Calculated properties

Crystal & Symmetry & System & Method & Result \\
\hline
Sc$_4$SeS$_3$ & Cmmm, #65 & phosphorus dopant on a sulfur site (site 1 of 2), 1/12 substitution & r2SCAN & a-axis length 7.501 angstrom; b lattice parameter 10.57 angstrom; unit-cell parameter c 3.724 angstrom; mean distance between the dopant and its 6 nearest neighbours 2.528 angstrom; atomic volume change ΔΩ/Ω$_0$ 0.473 % \\
NbV5W4 & P4/mmm & (110) surface, 4.3 Å film & r2SCAN & average nearest-neighbour interatomic distance 2.503 angstrom; film thickness (nucleus to nucleus) 2.119 angstrom; shortest interatomic distance d$_{min}$ 2.460 angstrom \\
Fe-Zn compound FeZn & P4/mmm, #123 & (110) surface, 10.7 Å thick & HSE06 & net spin moment 1.40 Bohr magnetons per atom \\
SrBaPo$_2$ & P4/mmm, #123 & - & PBEsol & G$_{VRH}$ 17.07 GPa; E$_{VRH}$ 43.05 GPa; mixing energy relative to BaPo and SrPo in the Fm-3m structure 17.95 meV per atom; Poisson's ratio (Voigt–Reuss–Hill average) 0.261; polycrystalline longitudinal sound velocity 2.870 km/s; v$_t$ (polycrystal) 1.632 km/s \\
Mg2CdHgTe4 & P3m1 & (11-20) surface, 6.9 Å film & HISS & electron affinity 3.33 eV \\
La2Y2O & P4/mmm & Lu substituting for Y (14-fold site), 1 in 12 & r2SCAN & density of states N(E) averaged over approximately E$_F$ ± 0.4 eV 0.924 states/eV per atom \\
La-Sc compound La$_2$Sc & R32, #155 & (10-10) surface, 3.6 Å thick & HSE12s+SOC & calculated energy band gap 0.00 eV \\
Y3Sc3In2N8 & P2/m & C substituting for N (next to 1 In, 2 Sc and 3 Y), 1 in 16 & r2SCAN & a-axis length 5.731 angstrom; b lattice parameter 3.345 angstrom; unit-cell parameter c 11.02 angstrom; mean distance between the dopant and its 6 nearest neighbours 2.385 angstrom; atomic volume change ΔΩ/Ω$_0$ 0.688 % \\